With DFT-PBE, we obtain for the (11-20) surface of α-GeTe (space group R3m) (6.3 Å film) an average nearest-neighbor distance of 2.693 Å, a separation of the film's two opposite outermost atomic planes of 4.077 Å and a shortest nearest-neighbor distance of 2.573 Å.
With DFT (LDA), we obtain for a film with its surfaces parallel to the (010) planes of titanium digermanide (ca. 11 Å thick, outermost germanium exchanged for silicon) a vacuum work function of 4.80 eV.
Calculations on an ultrathin sheet of molybdenum sulfoselenide with WC (remark: doubtful) yield an electron affinity of 4.00 eV.
Calculations on the hexagonal trirubidium arsenide (0001) surface (film thickness 10.9 Å) with WC (remark: doubtful: it includes the strain energy of another functional's geometry) yield a surface energy γ of 0.29 J/m^2.